[MS0] Bi2RuNaO6 (space group R3), neutral Ru_Bi center (site 1 of 2), periodic cell with 30 atoms: DOS within ~0.4 eV of EF = 0.485 states/eV per atom
[r²SCAN] WNb2Si2 (space group P4/mbm): lattice constant a = 6.582 Å, lattice parameter c = 3.526 Å, mass per unit volume = 9.258 g/cm³, average nearest-neighbor distance = 2.511 Å, shortest interatomic contact = 2.421 Å